{"formula": "Li3CrI4Br2", "sg": "C2", "xc": "r2SCAN+rVV10", "remark": "the magnetic order is undecided", "largest atomic moment [μB]": 2.96, "magnetisation [T]": 0.12, "lead of parallel spins over the best other order [meV per magnetic atom]": 0.0}
{"formula": "Sr5Co2Fe2O11", "sg": "Immm", "xc": "r2SCAN+U", "density [g/cm³]": 5.25}